Simulation summary

| Compound | System | Method | Remark | (+/−) charge transition level below the CBM [eV] |
|---|---|---|---|---|
| substitutional nitrogen impurity (N_O) in low-density (4.75 g cm⁻³) amorphous InGaZnO4 | at an O site with original In–O bond lengths of 2.11, 2.14 and 2.26 Å | DFT (r2SCAN) | a learned potential made the glass; not checked against measurements, and a related check on crystals missed; the RPA puts such levels lower in energy; one site in one model | 0.67 |